DFT results

Crystal; Symmetry; Method; Formation enthalpy [eV atom⁻¹]
orthorhombic FeCo7; Cmmm, no. 65; DFT-r2SCAN; -0.04